Calculated properties

- LaBTe3 (#155): rev-vdW-DF2 ρ 4.88 g/cm3
- Li2NiSb (#216): DFT (PBE) average volume per atom 15 Å3/atom
- Li3BaMg (#8): DFT (r2SCAN) average volume per atom 30 Å3/atom
- TiNbGaC (#166): DFT (r2SCAN) average volume per atom 14 Å3/atom
- GdGaAl (#62): DFT (r2SCAN) largest atomic magnetic moment 7.31 Bohr magnetons, spontaneous magnetization 1.45 T, spin polarization ratio at the Fermi energy (absolute value) 28 %, energy gain of the FM state over the most stable alternative spin configuration 53 meV per magnetic atom
- LiLuGe2O6 (#163), gap: HSE06, wavelength: 589, thickness: 500: r²SCAN with independent particles and HSE06's gap, where absorption reaches 1 per μm (remark: by direct transitions alone, 0.22 eV above the indirect gap) absorption onset (α = 1 μm⁻¹) 6.34 eV
- NbVO4 (#80): r²SCAN+rVV10 E_f -2.9 eV atom⁻¹
- LiSc2BCl2 (#164): hybrid DFT (HSE06) calculated band gap Eg 0.6 eV
- Li7N2Br (#166): r²SCAN+rVV10 average volume per atom 12 Å3/atom
- CS3Cl4 (#2): r²SCAN+D4 average volume per atom 29 Å3/atom
- simmonsite (Na2LiAlF6): DFT (r2SCAN) compression modulus 66 GPa
- LiTiBO4 (#82): DFT (r2SCAN) magnetization M 0.0 Bohr magnetons per atom
- RbK3Cl4 (#229): hybrid DFT (HSE06) calculated minimum direct energy gap 6.45 eV
- YHfTaO6 (#7): DFT (r2SCAN) average volume per atom 12 Å3/atom
- NiMnS2 (#164), transition: Curie: r²SCAN linear response paramagnetic Curie temperature θp from linear-response theory -487 K, magnon bandwidth from linear-response theory 291 meV, linear-response spin-wave stiffness constant 678 meV Å²
- CuCdBS3 (#5): HSEsol average volume per atom 17 Å3/atom
- Hf2InN (#194): DFT (r2SCAN) calculated band gap Eg 0.0 eV
- Ti2Fe2Co5Al5 (#166): DFT (r2SCAN) average volume per atom 12 Å3/atom
- Sr2FeRuO6 (P4/mbm): r²SCAN+U ρ 5.90 g/cm3, E_hull (compound itself excluded from the hull) 38 meV atom⁻¹, electronic DOS g(EF) 0.10 per eV per atom
- Ti(PO4)Cl (#129): r²SCAN+rVV10 magnetization M 0.0 Bohr magnetons per atom
- Hg2O (mercury(I) oxide) (#15): r²SCAN+rVV10 average volume per atom 19 Å3/atom
- Au6IBr3 (Cmcm): r²SCAN+D4 average volume per atom 27 Å3/atom
- Tl5Ni2Cl9 (#12): r²SCAN+U E_f -1.1 eV atom⁻¹
- ThP2O7 (thorium pyrophosphate) (#148), start: r²SCAN: GW (G0W0@r²SCAN) calculated band gap Eg 8.6 eV
- Cs3Rb4Na2As3 (P-3m1): hybrid DFT (HSE06) calculated band gap Eg 1.4 eV
- Na3Zn2SbO6 (#12): DFT (r2SCAN) magnetization M 0.0 Bohr magnetons per atom
- BiHf2TaO8 (P1): hybrid DFT (HSE06) calculated minimum direct energy gap 4.20 eV
- Cr2TaO6 (#136): r²SCAN+U ρ 6.77 g/cm3, E_hull (compound itself excluded from the hull) 16 meV atom⁻¹, electronic DOS g(EF) 0.22 per eV per atom
- CaPtIn (#62): DFT (PBE) magnetization M 0.0 Bohr magnetons per atom
- Ca5GeAs2 (#63): r²SCAN+rVV10 average volume per atom 27 Å3/atom
- Hf2W2SiH5 (#129), compare: mixture: DFT-LDA calculated LDA band gap 0.00 eV
- CsLiS (#129): r²SCANh E_f -1.4 eV atom⁻¹